Q: What does PET-OMat-S (machine-learned potential) give for a neutral Co vacancy in Co3NiSi8 (space group Pm-3m) (24-atom cell, from the pure elements)?
A: The defect formation energy is 2.81 eV.

Task: estimate the PBE result for a neutral Cu vacancy (next to 9 Cu and 3 Zn) in Cu3Zn (space group P-6m2) (36-atom cell, Zn-rich) (remark: doubtful).
Answer: defect formation energy 0.91 eV

Q: What does PBE+rVV10L give for neutral interstitial molybdenum (Mo_i) in Mo3ReS8 (molybdenum rhenium sulfide) (space group Pmm2, orthorhombic) (24-atom host supercell, chemical potentials taken from the elemental phases) (remark: doubtful: it includes the strain energy of another functional's geometry)?
A: The defect formation energy is 1.92 eV.

Q: What does PBEsol give for neutral interstitial zirconium (Zr_i) in Hf3ZrO8 (hafnium zirconium oxide) (space group P-4m2, tetragonal) (48-atom host supercell, chemical potentials taken from the elemental phases)?
A: The defect formation energy is 3.08 eV.

Q: What does PBE give for a neutral Pt-on-Te antisite in a sheet of Pt2Se3Te (24-atom cell, from the pure elements) (remark: doubtful: it includes the strain energy of another functional's geometry)?
A: The defect formation energy is 0.97 eV.

Task: estimate the PET-MAD-S 1.6 (machine-learned potential) result for neutral nitrogen in an interstitial position (N_i) in In4Te3 (tetraindium tritelluride) (space group R-3m, rhombohedral) (28-atom cell, Te-rich growth conditions).
Answer: defect formation energy 0.88 eV

Q: What does r²SCAN give for a neutral phosphorus monovacancy (VP) in marcasite ruthenium diphosphide (24-atom cell, Ru-rich growth conditions)?
A: The defect formation energy is 2.46 eV.

Task: estimate the PBE+D3(BJ) result for a neutral monovacancy (VAs) in black arsenic (24-atom host supercell, chemical potentials taken from the elemental phases).
Answer: defect formation energy 1.48 eV